Simulation summary

scalar-relativistic MP2 predicts that a pair of neutral Be and Fe atoms in vacuum (lowest-lying state found, unrestricted orbitals) (remark: less sure, as one determinant describes the pair poorly; unlike r2SCAN's) has a 2M_S at R = 1.4 Å of 0.00 and a 2M_S at R = 1.5 Å of 0.00.
scalar-relativistic r2SCAN gives a pair of neutral F and Hf atoms in vacuum (lowest-lying state found, unrestricted orbitals) a 2M_S at R = 0.5 Å of 1, a 2M_S at R = 0.6 Å of 1, a 2M_S at R = 0.7 Å of 1, a 2M_S at R = 0.9 Å of 3, a 2M_S at R = 1 Å of 1 and a 2M_S at R = 1.1 Å of 1.
scalar-relativistic r2SCAN gives a pair of neutral Ne and Pt atoms in vacuum (lowest-lying state found, unrestricted orbitals) a 2M_S at R = 1.4 Å of 0.00, a 2M_S at R = 1.5 Å of 0.00, a 2M_S at R = 1.6 Å of 0.00, a 2M_S at R = 1.8 Å of 0.00, a 2M_S at R = 2 Å of 2 and a 2M_S at R = 2.2 Å of 2.
scalar-relativistic MP2 predicts that a pair of neutral Nb and Ir atoms in vacuum (lowest-lying state found, unrestricted orbitals) (remark: unlike r2SCAN's) has a 2M_S at R = 0.6 Å of 2 and a 2M_S at R = 1.2 Å of 2.
scalar-relativistic r2SCAN gives a pair of neutral Co and Ge atoms in vacuum (lowest-lying state found, unrestricted orbitals) (remark: spin-contaminated, so the true ground state's may differ) a 2M_S at R = 1.8 Å of 1 and a 2M_S at R = 2 Å of 1.
scalar-relativistic MP2 predicts that a pair of neutral Fe and Se atoms in vacuum (lowest-lying state found, unrestricted orbitals) (remark: less sure, as one determinant describes the pair poorly; unlike r2SCAN's) has a 2M_S at R = 1 Å of 0.00.
scalar-relativistic ωB97M-V gives a pair of neutral Cd and Sn atoms in vacuum (lowest-lying state found, unrestricted orbitals) (remark: unlike r2SCAN's) a 2M_S at R = 0.5 Å of 2.
scalar-relativistic r2SCAN gives a pair of neutral Al and Sr atoms in vacuum (lowest-lying state found, unrestricted orbitals) a 2M_S at R = 1.8 Å of 1, a 2M_S at R = 2 Å of 3, a 2M_S at R = 2.2 Å of 3, a 2M_S at R = 2.4 Å of 3, a 2M_S at R = 2.6 Å of 3 and a 2M_S at R = 2.8 Å of 3.
scalar-relativistic r2SCAN predicts that a pair of neutral Si and Ag atoms in vacuum (lowest-lying state found, unrestricted orbitals) (remark: spin-contaminated, so the true ground state's may differ) has a 2M_S at R = 0.8 Å of 1.
scalar-relativistic LDA predicts that a pair of neutral H and K atoms in vacuum (lowest-lying state found, unrestricted orbitals) (remark: unlike r2SCAN's) has a 2M_S at R = 0.2 Å of 0.00 and a 2M_S at R = 0.25 Å of 0.00.
scalar-relativistic Hartree-Fock predicts that a pair of neutral V and As atoms in vacuum (lowest-lying state found, unrestricted orbitals) (remark: unlike r2SCAN's) has a 2M_S at R = 0.9 Å of 2, a 2M_S at R = 1 Å of 4 and a 2M_S at R = 1.6 Å of 4.
scalar-relativistic Hartree-Fock predicts that a pair of neutral V and Zr atoms in vacuum (lowest-lying state found, unrestricted orbitals) (remark: unlike r2SCAN's) has a 2M_S at R = 2 Å of 1.